r2SCAN run on In5Ti2Zr (space group I4/mmm, no. 139) finished: V/N = 20.6 Å3/atom